DFT results

| formula | symmetry | system | theory | remark | γ_surf [J/m2] |
|---|---|---|---|---|---|
| NbCoP | P-62m | (10-10) surface, 10.4 Å film | PET-OMat-S (machine-learned potential) | - | 2.27 |
| intermetallic SrAgBi | P4/nmm, #129 | (001) surface plane, t_film = 22.5 Å | r2SCAN meta-GGA | - | 0.36 |
| half-Heusler TiNiSb | - | (110) surface plane, t_film = 10.4 Å | DFT (PBEsol) | - | 1.26 |
| Cr4N (chromium nitride) | Fdd2, #43 | (010) surface plane, t_film = 9.2 Å | HSE06 hybrid DFT | doubtful: it includes the strain energy of another functional's geometry | 2.67 |
| intermetallic ZrNi5Al4 | P4/mmm, #123 | (110) surface plane, t_film = 6.1 Å | HSE06 hybrid DFT | doubtful: it includes the strain energy of another functional's geometry | 1.63 |
| YNi4As2 (yttrium nickel arsenide) | P42/mnm, #136 | (001) surface plane, t_film = 7.5 Å | DFT (PBEsol) | - | 1.79 |
| SrMgZn | P4/nmm | (100) surface, 9.0 Å film | HSE06 hybrid DFT | doubtful: it includes the strain energy of another functional's geometry | 0.63 |
| ordered Cd0.5Zn0.5S | Cm, #8 | (010) surface plane, t_film = 9.8 Å | PET-MAD-S 1.6 (machine-learned potential) | - | 0.48 |
| intermetallic SrPtAl2 | R-3m, #166 | (11-20) surface plane, t_film = 10.8 Å | r2SCAN meta-GGA | - | 1.18 |
| RuNiGeSi | P21, #4 | (100) surface plane, t_film = 13.9 Å | DFT (PBEsol) | - | 2.26 |
| cation-ordered orthorhombic ZnTiN2 | - | (010) surface plane, t_film = 13.0 Å | r²SCAN+rVV10 | - | 2.02 |
| Ca2MgPAs | Cmc21, #36 | (100) surface plane, t_film = 8.4 Å | PET-MAD-S 1.6+D3(BJ) (machine-learned potential) | - | 1.28 |
| MgPtSn | P-62m | (10-10) surface, 17.2 Å film | DFT (PBEsol) | - | 1.26 |
| intermetallic Sc4ZrNi5 | P4/mmm, #123 | (101) surface plane, t_film = 9.2 Å | HSE12s | doubtful: it includes the strain energy of another functional's geometry | 1.78 |
| ScCuSe2 | C2/m | (001) surface, 11.7 Å film | HSE12s | doubtful: it includes the strain energy of another functional's geometry | 0.25 |
| TiNbMo2N4 (titanium niobium molybdenum nitride) | P-6m2, #187 | (11-20) surface plane, t_film = 5.7 Å | DFT (PBEsol) | - | 2.70 |
| TaTi4C5 | I4/m | (001) surface, 6.5 Å film | r²SCAN+SOC | doubtful: it includes the strain energy of another functional's geometry | 1.78 |
| Ta2MoGe2Si4 | C2, #5 | (001) surface plane, t_film = 19.8 Å | HISS+SOC | doubtful: it includes the strain energy of another functional's geometry | 2.21 |
| CsK2At3 | P-3m1, #164 | (10-10) surface plane, t_film = 4.5 Å | r²SCAN+rVV10 | - | 0.26 |
| Au5Al | P-62m | (10-10) surface, 17.2 Å film | MACE-MPA-0 (machine-learned potential) | - | 0.77 |
| FeCr2Se4 | C2/m | (010) surface, 5.4 Å film | DFT (PBEsol) | doubtful | 0.60 |
| intermetallic Co2NiGa3 | P-3m1, #164 | (10-10) surface plane, t_film = 7.0 Å | r2SCAN meta-GGA | doubtful | 1.73 |
| KNO2 | P21/c, #14 | (001) surface plane, t_film = 10.1 Å | DFT-LDA | doubtful: it includes the strain energy of another functional's geometry | 0.18 |
| intermetallic Y2AuZn | Fm-3m, #225 | (110) surface plane, t_film = 10.0 Å | DFT (PBEsol) | - | 1.09 |
| BaLaNO | R3m, #160 | (11-20) surface plane, t_film = 7.5 Å | HSE06 hybrid DFT | - | 0.74 |
| intermetallic CaIrSn3 | I4mm, #107 | (100) surface plane, t_film = 9.5 Å | PET-OMAD-S (machine-learned potential) | - | 0.66 |
| LaCoGeN | P4/nmm, #129 | (100) surface plane, t_film = 3.8 Å | DFT (PBEsol) | - | 1.37 |
| YGeS | P4/nmm, #129 | (101) surface plane, t_film = 13.7 Å | PET-OMat-S (machine-learned potential) | - | 0.83 |
| intermetallic HfNbIn | I4mm, #107 | (110) surface plane, t_film = 7.5 Å | DFT (PBEsol) | - | 1.81 |
| Hf2TiCrC4 (hafnium titanium chromium carbide) | C2/m, #12 | (010) surface plane, t_film = 6.3 Å | HSE12s | doubtful: it includes the strain energy of another functional's geometry | 3.59 |
| SrAl2As2 (strontium aluminum arsenide) | P63/mmc, #194 | (11-20) surface plane, t_film = 6.0 Å | vdW-DF2 | doubtful: it includes the strain energy of another functional's geometry | 0.81 |
| Ba2CaWO6 (barium calcium tungsten oxide) | Fm-3m, #225 | (110) surface plane, t_film = 11.8 Å | PET-OMAD-S (machine-learned potential) | - | 0.98 |